Simulation summary

At the rev-vdW-DF2 level, the PH2 adsorbate on Ir(111) shows a minimum bond length from adsorbed-species phosphorus to surface iridium of 2.28 Å and an internal P-H bond length of the adsorbate of 1.42 Å.